r²SCAN run on interstitial Cl in amorphous InGaZnO₄ (cooling rate of 270 × 10¹² K/s), at a site where it rests at charge -1 as a chloride ion, with Cl bonded to Zn at 2.38 Å, Zn at 2.41 Å, In at 2.67 Å, Fermi level at the conduction band minimum, against ½Cl2 (remark: a learned potential made the glass; not checked against measurements; one site in one model; includes a lasting rearrangement of the glass) finished: energy required to form the defect in charge state -1 = -0.98 eV
optB88-vdW//rev-vdW-DF2 run on HCO on F-precovered Ir(111) (11.6 F/nm²), 1.03 nm² cell (remark: the same calculation in rev-vdW-DF2 missed its lab check on clean surfaces) finished: reaction energy to form it from the gases CH₄, H₂O and H₂ = 0.73 eV, change in adsorbate binding energy from the clean surface (positive = weakened, negative = strengthened) = -0.36 eV
optB88-vdW//rev-vdW-DF2 run on CHCCCHC adsorbed on the silicon-terminated (021) face of the C49 polymorph of TiSi₂ (a axis shortest, b axis longest) (remark: the same calculation in rev-vdW-DF2 missed its lab check; the surface itself rearranges) finished: ΔEf [CH₄(g)/H₂(g) reference] = 6.28 eV
RPBE//rev-vdW-DF2 run on CHCHCHCHCH/Ru(10-11) (remark: the same calculation in rev-vdW-DF2 missed its lab check) finished: ΔEf [CH₄(g)/H₂(g) reference] = 5.28 eV
HISS run on N-doped amorphous In-Zn-O (one N_O, In:Zn = 1:1), at an O site originally bonded to Zn at 1.96 Å, In at 2.09 Å, In at 2.14 Å, Zn at 2.22 Å, Fermi level at the conduction band minimum, against ½N2 and ½O2 (remark: a learned potential made the glass; not checked against measurements, and a related check on crystals missed; a single hole may be bound too weakly; one site in one model) finished: energy required to form the defect in charge state 0 = 4.64 eV
RPBE//rev-vdW-DF2 run on NH/Mo(321) (remark: the same calculation in rev-vdW-DF2 missed its lab check) finished: ΔEf [NH₃(g)/H₂(g) reference] = -0.90 eV
HSE run on doubly H-occupied O vacancy in amorphous indium gallium zinc oxide (In:Ga:Zn = 3:1:2), mean over sites, Fermi level at the conduction band minimum, against ½O2 and ½H2 (remark: a learned potential made the glass; not checked against measurements) finished: energy required to form the defect in charge state +2 = 2.08 eV, energy required to form the defect in charge state 0 = 3.85 eV
RPBE//rev-vdW-DF2 run on CH₂NCH₂ on N/Ti-terminated TiN(100) (remark: the same calculation in rev-vdW-DF2 missed its lab check) finished: reaction energy to form it from the gases CH₄, NH₃ and H₂ = 3.63 eV